Calculations on Mn substituting for Zn in Cd2HgZnTe4 [P-42m] (1 in 4) with r2SCAN meta-GGA yield a calculated maximum gap around the Fermi energy of 0.717 eV and a calculated electronic gap between occupied and empty levels of 0.717 eV.

With r2SCAN meta-GGA, we obtain for Ta3Pd [No. 223] a theoretical density of 15.60 g/cm3, a mean nearest-neighbor separation of 2.662 Å, a length of lattice vector a of 5.171 Å and a mean nearest-neighbour (NN) distance of palladium for a coordination number of 12 of 2.890 Å.